Simulation summary

layer of atomic H on the Ni-terminated δ-Ni2Si(100) surface, axes b < a < c, 9.6 H atoms/nm²; BEEF-vdW on rescaled rev-vdW-DF2 geometries (remark: the same calculation in rev-vdW-DF2 missed its lab check on pure metals; the clean slab may be magnetic; metastable, as a structure with two adatoms bonded lies lower); mean E_ads per H vs. ½ H2(g), negative = exothermic: -0.08 eV
hexagonal lanthanum sesquioxide, La monovacancy next to Si at the La position, charge -1, spin 1/2, about C1 symmetry, nucleus: O with 1 O at 2.40 Å and 4 La at 2.40 to 2.51 Å, 2.4 Å from the atom with the most spin; r²SCAN on HSE06 geometries (remark: this charge is never the stable one); ¹⁷O quadrupole coupling constant: -4.43 MHz; N↑ − N↓ in the atom's Voronoi cell: 0.270 electrons
titanium monosilicide (TiSi) (#62), randomly distributed substitutional Ti on Si sites, 6.2 per 100 lattice sites, or 12% of the Si sites, begun with parallel moments; GGA-PBEsol (remark: relaxed without spin); N(EF): 0.63 states/(eV atom)
amorphous In-Ga-Zn-O (In:Ga:Zn = 2:3:1), O atom (neighbours Ga at 1.88 Å (which has 4 O), In at 2.05 Å (5 O), In at 2.36 Å (7 O), In at 2.44 Å (6 O); 2.31 Å from the defect) at an O vacancy (charge +2; the missing O was bonded to 3 In and 1 Ga; nearest metals In at 2.4 Å, In at 2.4 Å, In at 2.5 Å, Ga at 2.6 Å and Ga at 2.6 Å); HSE06 on r²SCAN geometries (remark: such values missed their lab check; a learned potential made the glass; includes a lasting rearrangement of the glass); ¹⁷O quadrupole coupling constant (C_Q): -2.45 MHz; EFG asymmetry parameter η: 0.88
the aqueous cleavage of the Sc-O bond of Sc(OH)2(H2O)-OSc(OH)2(H2O) (a cluster model of Sc2O3) by H2O2 (keeping its O-O bond), 3 further explicit waters, etchant at 1 mol/L, a path on which the metal first binds the new group; r²SCAN-D4/SMD//B3LYP-D4 (remark: this method missed its lab check; in ωB97M-V/SMD it lies below a neighboring minimum, so is no barrier from that side; includes the metal's uptake of water; the metal may hold too few waters; forms with a further bridge, which can be much lower, were left out); Gibbs free energy change from the isolated reactants to the second transition state (hydrogen transfer) at 25 °C: -88.9 kJ mol⁻¹
the aqueous cleavage of the Ti-O bond of TiF3-OTi(OH)3 (a cluster model of TiO2) by HF2⁻, 3 further explicit waters, etchant at 1 mol/L, a path on which the metal first binds the new group; ωB97M-V/C-PCM//B3LYP-D4 (remark: this method missed its lab check; the change with temperature is unreliable; the metal has fewer neighbors than in many solids, so may react far more easily than its film; the metal may hold too few waters; ωB97M-V's barriers on metals are below measured ones; forms with a further bridge, which can be much lower, were left out); log₁₀(k_TST/s⁻¹) per bond (80 °C, [etchant] = 1 M): 2.5
single Nb adatom at an A step (with a square microfacet) of Ru(0001); transition-state theory on PBEsol (remark: the same calculation in r2SCAN+rVV10 missed its lab check on barriers); hopping rate per path for step descent at 25 °C: 0.00022 s⁻¹; hopping rate per path for step descent at 100 °C: 0.36 s⁻¹; hopping rate per path for step descent at 250 °C: 1700 s⁻¹; hopping rate per path for step descent at 400 °C: 180000 s⁻¹
α-cristobalite SiO2(101) with 4.9 single silanols per nm², O atom (in C3H9O4Si; bonded to C and Si; accepting an H bond from O) of the adsorbed product of the step O-SiMe2(OMe)* + O3 → O-SiMe(OMe)(OOOMe)* (earlier: SiMe2(OMe)2 binds at O-H and loses OMe as MeOH), coverage 0.61 per nm²; HSE06 ΔSCF on r²SCAN+rVV10 geometries (remark: its lab check passed, but had no case like this; the product may have lower forms); O 1s binding energy (referenced to the vacuum level of the adsorbate-free surface, calibrated to one measured line): 538.54 eV; O 1s chemical shift referenced to the substrate's own O 1s line: 0.58 eV
amorphous In-Ga oxide (In:Ga = 1:2), In atom (bonded to 5 O; 3.85 Å from the defect) at interstitial H (charge -1; as a hydroxyl; nearest metals Ga at 2.5 Å, Ga at 2.6 Å, In at 2.7 Å, In at 3.2 Å and Ga at 3.2 Å); r²SCAN (remark: not checked against measurements; a learned potential made the glass; metals trap two of the electrons, and in HSE06 such forms are almost never as stable as charge +1; without the cell's charged background, about 0.2 eV higher per unit of positive charge; with the core hole its sign may differ); In 1s binding energy shift in the initial-state approximation, relative to the In mean in the pristine film: 0.20 eV; initial-state indium 1s core-electron binding energy minus that of the same atom without the defect: 0.07 eV
theta-aluminum(III) oxide, Al monovacancy next to N at the O position, charge +1, spin 1/2, on the Al site with 4 O at a mean 1.77 Å and the O site with 3 Al at a mean 1.83 Å, about C1 symmetry, nucleus: O with 1 N at 1.20 Å and 2 Al at 2.00 to 2.07 Å, 1.2 Å from the atom with the most spin; DD-PBE0 on HSE06 geometries; isotropic ¹⁷O hyperfine constant A_iso: -11.0 MHz; ¹⁷O anisotropic hfi parameter (A∥ − a)/2: -33.4 MHz; N↑ − N↓ in the atom's Voronoi cell: 0.160 electrons
amorphous gallium-zinc oxide (2:1 Ga:Zn), O atom (bonded to 2 Ga and 2 Zn; 2.67 Å from the defect) at interstitial H (charge -1; as H on metal; nearest metals Ga at 1.6 Å, Zn at 1.9 Å, Ga at 3.0 Å, Ga at 3.3 Å and Ga at 3.6 Å); HSE06 on r²SCAN geometries (remark: such values missed their lab check; a learned potential made the glass; usually not the lowest form at this charge; includes a lasting rearrangement of the glass); ¹⁷O quadrupole coupling constant (C_Q): 4.09 MHz
interstitial H near the interface of nitrided SiO2 on Si(110), 9.4 Å into the Si from interface 1, bonded to 2 Si at charge +1, bonded to 1 Si at charge -1, Fermi level at the VBM of Si, against H2 molecules; HISS (remark: one site in one model; its depth differs with its charge; not checked against measurements); defect formation energy in charge state -1: 2.80 eV
gas-phase abstraction Rh(CH3NC(CH3)NCH3)(CO)2 + O → Rh(CH3NC(CH3)NCH2)(CO)2 + OH, Me-amd: N,N'-dimethylacetamidinate; transition-state theory with Eckart tunneling on PBE0-D3(BJ)//ωB97X-D3(BJ) (remark: not checked against measurements; in ωB97M-V at 300 °C it's limited by collisions, so only an upper bound; overstated, as the saddle lies below the reactants; the pair may be trapped as a complex); log10 of the bimolecular rate constant in cm³/(molecule·s) at 100 °C (high-pressure limit): -9.2; log10 of the bimolecular rate constant in cm³/(molecule·s) at 200 °C (high-pressure limit): -9.2; log10 of the bimolecular rate constant in cm³/(molecule·s) at 300 °C (high-pressure limit): -9.2; log10 of the bimolecular rate constant in cm³/(molecule·s) at 400 °C (high-pressure limit): -9.2
heavily boron-doped GaN (P63mc, 6.25% of the gallium replaced, 2.7×10²¹ dopant atoms/cm³), periodic array of neutral dopants, at the undoped r2SCAN lattice, no spin-orbit coupling; HSE06 on r²SCAN geometries (remark: not checked against measurements); free carriers per dopant in the host bands: 0.00; calculated host bandgap before doping: 3.199 eV; calculated Eg between filled and empty bands (doped supercell, sampled k-points): 3.035 eV
the aqueous cleavage of the Si-Si bond of SiH(SiH3)2-SiH3 (a cluster model of silicon) by F⁻, 1 further explicit water, etchant at 1 mol/L, associative path; LC-ωPBE-D3(BJ)/SMD//B3LYP-D4 (remark: this method missed its lab check; no saddle was found, so a constrained structure stands in for it; with so few waters the separated reactants lie too high, so the etchant seems too reactive); ΔG‡(TS1) vs. separated reactants (Si–F formation, 25 °C): 32.9 kJ mol⁻¹
cobalt monosilicide (CoSi) (#198), unsupported (110) film with a thickness of 0.62 nm, made, 12 atomic layers, both faces Si-terminated and cut 0.58 Å above the next Co/Si layer, with 3.7 O atoms/nm² adsorbed in an ordered layer on the top face; RPBE on rescaled r²SCAN geometries (remark: functionals differ widely on its moments); maximum atomic magnetic moment: 0.50 μ_B; min. on-site moment μ_min (negative if antiparallel to μ_max): -0.01 μ_B; net magnetic moment per 17-atom cell (sum of atomic moments): 1.70 μ_B
interstitial O near the interface of amorphous HfO2 on amorphous Al2O3, 0.9 Å into the amorphous HfO2 from interface 1, bonded to 1 Hf + 1 O at charge +2, bonded to 2 Al + 1 Hf at charge -2, Fermi level at the VBM of amorphous HfO2, against O2 molecules; HISS (remark: one site in one model; includes a wider rearrangement of the stack; not converged with the cell's size; not checked against measurements); defect formation energy in charge state +1: -1.15 eV; defect formation energy in charge state 0: 1.02 eV
amorphous gallium-zinc oxide (5:1 Ga:Zn), O atom (bonded to 3 Ga; 2.81 Å from the defect) at an O vacancy with one H 3.9 Å away (charge +1; as H on metal; the missing O was bonded to 3 Ga; the metals nearest to the vacant site are Ga at 1.8 Å, Ga at 2.1 Å, Ga at 2.4 Å, Ga at 2.9 Å and Ga at 3.2 Å); LAK on r²SCAN geometries (remark: such values missed their lab check; a learned potential made the glass); ¹⁷O quadrupole coupling constant (C_Q): 5.60 MHz
wurtzite gallium mononitride (#186), N monovacancy next to S at the N position, charge 0, Cs symmetry, local vibrational mode: the 3rd highest of 3, in a phonon gap; r²SCAN (remark: the structure may be metastable in r2SCAN); KE(defect S)/KE(mode): 0.59; higher of the kinetic energy distribution (KED) fractions for the 2 gallium atoms 2.28 Å from the defect's sulfur: 0.08; squared amplitude of the normalised mass-weighted eigenvector on a Ga atom 2.28 Å from the defect S, smaller of 2 such values: 0.07; mode KE fraction on one Ga (2.38 Å from defect S): 0.04; polar angle θ of the displacement relative to c (defect S): 18 degrees
surface reaction SiH2I2* → SiHI2* + H* on silicon-terminated TaSi2(10-12) precovered with 3.9 N(CH3)2/nm², 1.53 nm² cell; harmonic transition-state theory on r²SCAN+rVV10//rev-vdW-DF2 (remark: the same calculation in rev-vdW-DF2 missed its lab check on clean surfaces' barriers; an adsorbed state may be short-lived; it may split as it lands; the layer rearranges into a higher form than its reference, and a lower one may exist; the barrier may be far too high, as the top wasn't joined to the reactant; no saddle, as the path falls straight to the products); log10(kf/s⁻¹) at 200 °C: 6.9; log10(kf/s⁻¹) at 300 °C: 7.8; log10(kf/s⁻¹) at 400 °C: 8.5
oxidation in aqueous solution of the Si-Si bond in Si(OH)2-Si on an edge of a ten-silicon-atom cage capped with H, mimicking a (100) face, by H2O2 together with F⁻ ions, 3 further explicit waters, etchant at 1 mol/L, its parts already together, multistep oxidation; ωB97M-V/SMD//B3LYP-D4 (remark: this method missed its lab check); ΔG‡ component at 25 °C from the electronic energy in vacuum: 17.3 kJ mol⁻¹; continuum solvation correction ΔΔG_solv to the free-energy barrier at 25 °C: 47.3 kJ mol⁻¹; contribution of the zero-point energy change to the free energy of activation at 25 °C: -6.8 kJ mol⁻¹; thermal enthalpy component of the free energy barrier at 25 °C: -0.7 kJ mol⁻¹; -TΔS term in the Gibbs free energy barrier at 25 °C: 3.8 kJ mol⁻¹
amorphous In-Ga-Zn-O (In:Ga:Zn = 1:3:2), O atom (bonded to 2 Ga and 1 Zn; 2.77 Å from the defect) at interstitial H (charge +1; as a hydroxyl; nearest metals Ga at 2.4 Å, In at 2.6 Å, Ga at 2.7 Å, Zn at 2.9 Å and Ga at 3.2 Å); HSE06 on r²SCAN geometries (remark: such values missed their lab check; a learned potential made the glass; the sign means little, as η is near 1); ¹⁷O quadrupole coupling constant (C_Q): -4.66 MHz
Al–N bond-breaking reaction in the etching of AlN by aqueous HF2⁻ with NH4⁺, modeled by the Al(OH)2(H2O)-NHAl(OH)2(H2O) cluster, 3 further explicit waters, etchant at 1 mol/L, its parts already together, a path on which the metal first binds the new group; PBE0-D3(BJ)/SMD//B3LYP-D4 (remark: this method missed its lab check; includes the metal's uptake of water; the metal may hold too few waters; forms with a further bridge, which can be much lower, were left out); ΔG‡(TS1) vs. separated reactants (Al–F formation, 25 °C): 6.9 kJ mol⁻¹; Gibbs energy of the Al–F bond-forming transition state (TS2) at 25 °C measured from the reactants at infinite separation: -15.4 kJ mol⁻¹; ΔG of the second intermediate vs. separated reactants (bond intact, new ligand other than H2O on the metal, 25 °C): -66.9 kJ mol⁻¹
tetragonal perovskite barium metatitanate, Pb at the Ti position, with the pure elements as reservoirs; rev-vdW-DF2 with HSE06 band edges (remark: the perfect host is probably unstable at 0 K; not checked against measurements); formation energy (EF = Eg/2): 7.73 eV; thermodynamically stable charge state at EF = E_VBM + Eg/2: 0.00 e